Calculated properties

A surface Hf atom (bonded to 6 O, and to Cl of the adsorbate; 1.4 Å below the adsorbate-free surface's top heavy atom; one of 3 alike) beside intact adsorbed TiCl4 on clean (-111)-oriented monoclinic HfO2 surface (0.76 nm⁻² coverage) was studied in r²SCAN ΔSCF on r²SCAN+rVV10 geometries (remark: its lab check passed, but had no case like this; less sure for a transition metal in a compound), where its EB(Hf 4f7/2) − EB(substrate Hf 4f7/2) equals 0.14 eV, its initial-state contribution to the Hf 4f7/2 core-level shift relative to the substrate peak equals 0.12 eV and its final-state contribution to the Hf 4f7/2 core-level shift relative to the substrate peak equals 0.02 eV.
Within PBEsol ΔSCF on r²SCAN+rVV10 geometries, a Hf atom (in C6H15HfO3; bonded to 3 O, and to 2 O of the surface) of the adsorbed product of the step O-H* + Hf(OEt)4 → O-Hf(OEt)3* + EtOH on α-cristobalite SiO2(101) with 4.9 single silanols per nm² (coverage 0.61 per nm²) (remark: not checked against measurements; the product may have lower forms; less sure for a transition metal in a compound) is found to have a core-level Hf 4f7/2 binding-energy shift (relative to Hf bonded to 4 O in gaseous Hf(OEt)4) of 0.34 eV.